Computed values

Within DFT (r2SCAN), TlRbSn2O3 in R-3m (with the lattice vectors of CsRbSn2O3) is found to have a calculated minimum vertical band gap of 1.946 eV.
scheelite-type CaMoO4 (biaxially strained by +1.6% in the (100) plane, cell otherwise fixed) was studied in DFT (PBEsol), where its CBM effective mass equals 2.54 mₑ.
Mo2IrAg2Pt3 in Pmm2 (with the lattice vectors of Mo2IrCo2Pt3) was studied in PET-OMat-S (machine-learned potential), where its Voigt–Reuss–Hill shear modulus equals 100.3 GPa, its Hill-averaged Young's modulus equals 274.6 GPa, its Poisson's ratio νH in the Hill approximation equals 0.368, its polycrystalline longitudinal sound velocity equals 5.297 km/s, its S-wave velocity of the polycrystalline material equals 2.417 km/s and its Debye temperature (elastic) equals 334.0 K.
Within hybrid DFT (HSE06), RuNi5Si6 in Pmm2 is found to have a ΔEf of -0.53 eV/atom.
Within PET-OMat-S (machine-learned potential), MoCo2 in I41/amd is found to have a ΔEf of 0.05 eV/atom.
Within PBEsol0, ZrSe2 in R-3m is found to have a calculated bandgap energy of 1.55 eV. Experimentally, ZrSe2 (1T, P-3m1) has a band gap of 1.1 eV.
Sc3InO6 in R3 was studied in MS-B86bl (remark: doubtful), where its directionally averaged hole effective mass (harmonic mean) equals 2.300 mₑ.
Within PBEsol+SOC, VPtTe4 in P2/m is found to have a D(E) averaged from about 0.2 eV below to about 0.2 eV above EF of 0.599 states/eV per atom, a largest local magnetic moment (spin contribution) of 1.654 μ_B and a maximum on-site orbital magnetic moment (absolute value) of 0.048 μ_B.
NbC in Fm-3m (with the lattice vectors of HfC) was studied in DFT (PBEsol), where its average nearest-neighbor distance equals 2.305 Å and its average of the 6 shortest interatomic distances from the Nb site equals 2.305 Å.
BiNSe2F6 in Cmmm was studied in HLE17 (remark: doubtful), where its CBM effective mass equals 4.14 mₑ.
Mn5Ir4 in I4/mmm (6 GPa) was studied in DFT (PBEsol) (remark: not the ground state), where its calculated bandgap energy equals 0.00 eV.
Within rVV10, Sn6H14O5 in C2 (3 GPa) is found to have a CBM effective mass of 0.51 mₑ.